Simulation summary

Formula & Symmetry & Case & Theory & Calculated band gap [eV] \\
\hline
Fe2RuNi2Cu & C2 & spins parallel & HSEsol & 0.00 \\
monoclinic C8H6S2 & P21/c & +1.5% axial strain in the [001] direction & HSE06+D3 & 3.46 \\